An O atom (bonded to 1 In and 2 Ga; 3.87 Å from the defect) at interstitial H (charge -1; as H on metal; nearest metals Ga at 1.5 Å, Ga at 2.7 Å, Ga at 2.9 Å, In at 3.2 Å and Ga at 3.3 Å) in a-In-Ga-O (cation ratio In:Ga = 1:5) was studied in HSE06 on r2SCAN geometries (remark: such values missed their lab check; a learned potential made the glass; usually not the lowest form at this charge; includes a lasting rearrangement of the glass), where its ¹⁷O NMR quadrupolar coupling parameter C_Q equals 5.21 MHz. Within HSE06 on r2SCAN geometries, an O atom (bonded to 3 In and 1 Ga; 3.49 Å from the defect) at interstitial H (charge -1; as a hydroxyl; nearest metals Ga at 2.4 Å, In at 2.5 Å, In at 2.7 Å, In at 2.7 Å and In at 2.8 Å) in a-In-Ga-O (cation ratio In:Ga = 2:1) (remark: such values missed their lab check; a learned potential made the glass; metals trap two of the electrons, and in HSE06 such forms are almost never as stable as charge +1; the sign means little, as η is near 1) is found to have a ¹⁷O NMR quadrupolar coupling parameter C_Q of 1.60 MHz. Within HSE06 on r2SCAN geometries, an O atom (bonded to 3 In; 2.93 Å from the defect) at an O vacancy (charge 0; the missing O was bonded to 3 In and 1 Zn; nearest metals In at 1.2 Å, In at 2.2 Å, In at 2.4 Å, Zn at 2.6 Å and In at 3.6 Å) in a-In-Zn-O (cation ratio In:Zn = 2:1) (remark: such values missed their lab check; a learned potential made the glass; it may ionize in a larger cell; the sign means little, as η is near 1) is found to have a ¹⁷O NMR quadrupolar coupling parameter C_Q of 5.51 MHz. Within HSE06 on r2SCAN geometries, an O atom (of a hydroxyl; neighbours Ga at 1.92 Å (which has 4 O), Ga at 1.95 Å (5 O); H at 0.993 Å; 0.99 Å from the defect) at interstitial H (charge +1; as a hydroxyl; nearest metals Ga at 2.3 Å, Ga at 2.4 Å, Ga at 2.7 Å, Ga at 2.9 Å and Ga at 3.0 Å) in a-Ga-Zn-O (cation ratio Ga:Zn = 5:1) (remark: such values missed their lab check; a learned potential made the glass) is found to have a ¹⁷O NMR quadrupolar coupling parameter C_Q of 6.03 MHz and an electric field gradient asymmetry parameter of 0.40. Within HSE06 on r2SCAN geometries, an O atom (bonded to 2 In and 2 Ga at 1.93 to 2.26 Å) in amorphous In-Ga-Zn oxide (In:Ga:Zn = 2:3:1) (defect-free, quenched sample 5) (remark: such values missed their lab check; a learned potential made the glass) is found to have a ¹⁷O NMR quadrupolar coupling parameter C_Q of 2.43 MHz. An O atom (bonded to 1 Ga and 3 Zn at 1.84 to 2.27 Å) in a-Ga-Zn-O (cation ratio Ga:Zn = 2:1) (defect-free, quenched sample 8) was studied in DFT-r2SCAN (remark: such values missed their lab check; a learned potential made the glass), where its ¹⁷O NMR quadrupolar coupling parameter C_Q equals 2.65 MHz and its electric field gradient asymmetry parameter equals 0.48.